With r²SCAN, we obtain for interstitial O near the interface of HfO2/SiO2 on Si0.5Ge0.5(001) strained to Si (0.8 Å into the amorphous SiO2 from interface 1, the upper (001) face of Si0.5Ge0.5 against SiO2, bonded to 2 Si at charge 0, bonded to 2 Si at charge -2, Fermi level at the VBM of Si0.5Ge0.5, against O2 molecules) (remark: one site in one model; includes a wider rearrangement of the stack; its rebonding leaves an atom further out short of a bond; not converged with the cell's size; its depth differs with its charge; not checked against measurements) a ΔEf, charge state -2 of -1.69 eV. Calculations on a Ga atom (with a share of the trapped electrons; neighbours O at 1.91, 1.93 and 1.95 Å; nearest metal Zn at 2.52 Å; 2.56 Å from the defect) at interstitial H (charge -1; as a hydroxyl; nearest metals Zn at 2.4 Å, Ga at 2.6 Å, Zn at 2.6 Å, Ga at 2.7 Å and Zn at 2.8 Å) in a-In–Ga–Zn–O with cation ratio In:Ga:Zn = 1:1:4 with r²SCAN (remark: a learned potential made the glass; the structure isn't a minimum in HSE06; it may ionize in a larger cell; metals trap two of the electrons, and in HSE06 such forms are almost never as stable as charge +1; includes a lasting rearrangement of the glass) yield a ns(defect) − ns(no defect) within the same atom's sphere of 0.13.